CC(O)CO/Ir(100) was studied in rev-vdW-DF2 (remark: this method missed its lab check), where its formation energy relative to CH4(g), H2O(g) and H2(g) equals 4.44 eV.